crystal, space group, system, method, remark, result
Nb2MoNi, P4/mmm, "(110) surface, 9.1 Å film", DFT-LDA, -, work function 4.74 eV
trigonal Cs₂F₆Pt(10-10), "P-3m1, trigonal", film thickness 10.7 Å, HSE06 hybrid DFT, -, electron affinity 1.96 eV
rhombohedral Ga₄IrRh₂Sr, "R-3m, rhombohedral", "Ir_{Ga} (q = 0) (13-fold site), 32-atom supercell", r2SCAN meta-GGA, -, density of states within about 0.4 eV of the Fermi level 0.497 states/eV per atom
Hf2TiNbSi8, Pm, "Sc substituting for Hf (site 1 of 2), 1 in 4", HSE06 hybrid DFT, -, density of states within about 0.4 eV of the Fermi level 0.238 states/eV per atom
orthorhombic Cu₃NiSe₈Zn₂, "Imm2, orthorhombic", -, WC, -, density of states within about 0.4 eV of the Fermi level 0.757 states/eV per atom
tetragonal CeFS(100), "P4/nmm, tetragonal", film thickness 13.6 Å, MS-PBEl, -, work function 3.78 eV
trigonal O₆SnTi₂, "P-31m, trigonal", -, r2SCAN+D3(BJ)-ATM, -, theoretical smallest direct gap 2.884 eV
InLaZn₂, -, "(001) surface slab, ≈8-Å-thick layer with the outermost In substituted by Sn, indices in the ordered crystal's lattice basis", HSE06 hybrid DFT, -, theoretical band gap 0.00 eV
rhombohedral Al₂Mo₃Ti₃(10-10), "R32, rhombohedral", film thickness 8.1 Å, HISS, -, theoretical band gap 0.00 eV
monoclinic CaI₄Li₂(110), "C2/m, monoclinic", film thickness 13.0 Å, HSE06 hybrid DFT, -, theoretical smallest direct gap 4.952 eV
Cs4O5At, I4, "N substituting for O (site 2 of 2), 1 in 15", DFT-LDA, doubtful: it includes the strain energy of another functional's geometry, substitution energy 4.50 eV
Sc25Cd2N27, I4/mmm, middle pair, BEEF-vdW, -, density of states within about 0.4 eV of the Fermi level 0.185 states/eV per atom
tetragonal NbW(110), "P4/nmm, tetragonal", film thickness 11.2 Å, r2SCAN+SOC, -, surface energy 3.58 J/m2
tetragonal InMg₂Y₃(110), "P4/mmm, tetragonal", film thickness 8.0 Å, AM05, -, density of states within about 0.2 eV of the Fermi level 1.117 states/eV per atom
Bi2Sb4S2Te7, P3m1, "neutral Bi vacancy (next to 6 Te), 45-atom cell", r2SCAN+D3(BJ), -, mean outward shift of the defect site's first shell of neighbours -0.096 Å; largest shift of a host atom 0.356 Å
γ-MoC, P-6m2, "N substituting for C, 1 in 18", MS-PBEl, -, density of states within about 0.4 eV of the Fermi level 0.194 states/eV per atom